Simulation summary

hexagonal La2O3 (P-3m1), Hf on La's site next to interstitial H; r2SCAN; transition level ε(0/2+) measured from the VBM: 2.60 eV